DFT results

Crystal	Space group	System	Functional	Remark	Average v$_F$ [10⁵ m/s]
CV$_2$	P$\bar{3}$m1	+3% uniaxial strain along [0001]	r2SCAN meta-GGA	doubtful	2.312
RuPtGa$_2$	P4/mmm	-	MS1	doubtful	6.494
NbAl	Fd-3m	-	r2SCAN+D3(BJ)-ATM	doubtful	4.546
IrPt	P4/mmm	-	DFT (PBEsol)	doubtful	4.263
NiAu$_3$	P4/mmm	-	revTPSS	doubtful	4.404
NbZn	P21/m	on the lattice of MoZn	optB88-vdW	doubtful	3.723
AuSn$_2$In	P4/mmm	-	HSE06 hybrid DFT	doubtful	11.63
SrLaPd$_2$	P4/mmm	-	DFT (PBEsol)	doubtful	4.991
LaPt3	Pm-3m	-	r2SCAN meta-GGA	doubtful	4.541
Sc$_2$AuIn	P4/mmm	at 1 GPa	DFT (PBEsol)	doubtful	3.185
BaNa$_2$La	P4/mmm	-	HSE06 hybrid DFT	doubtful	2.953
MgPt$_2$Al	P4/mmm	-	LAK	doubtful	10.44